Within RPBE on rescaled rev-vdW-DF2 geometries, O absorbed interstitially just under the (100) surface of Rh (least tightly bound of 3 adsorbed O per cell (5.2 per nm²), incorporated at its most favorable site up to 2.15 Å into the slab, with the others kept on the surface) (remark: the same calculation in rev-vdW-DF2 missed its lab check on pure metals) is found to have an energy relative to the O adatom of 1.48 eV. O absorbed interstitially just under the (10-11) surface of Ru (least tightly bound of 10 adsorbed O per cell (15.1 per nm²), incorporated at its most favorable site up to 2.15 Å into the slab, with the others kept on the surface) was studied in rev-vdW-DF2 (remark: this method missed its lab check on pure metals), where its energy relative to the O adatom equals 1.10 eV. Within rev-vdW-DF2, O at a subsurface interstitial site of the Si-terminated C49-TiSi2(021) surface (axes a < c < b, the most weakly bound atom of an adsorbed layer of 4.9 O atoms/nm² (4 per cell), with the others left on the surface, most stable site 2.37 to 4.73 Å deep) (remark: this method missed its lab check on pure metals; the real surface would probably be partly covered by its own adatoms) is found to have an energy relative to the O adatom of 3.01 eV. subsurface interstitial O under the Sc-terminated ScSi(010) surface (axes c < a < b, the most weakly bound atom of an adsorbed layer of 10.3 O atoms/nm² (6 per cell), with the others left on the surface, most stable site 2.15 to 4.3 Å deep) was studied in BEEF-vdW on rescaled rev-vdW-DF2 geometries (remark: the same calculation in rev-vdW-DF2 missed its lab check on pure metals; a whole plane shifted sideways, so it may depend on the slab's size; reference state: metastable, as a structure with a displaced host atom lies lower), where its energy relative to the O adatom equals 0.79 eV.